Calculated properties

## Ga_Al near the a-Al2O3/a-InGaZn4O7 interface, at a depth of 5.1 Å in amorphous Al2O3 from interface 2, 5-fold coordinated by O
TASK results
remark: one site in one model; shallow levels aren't counted
stable charge across the gap of amorphous InGaZn4O7: 0.00 e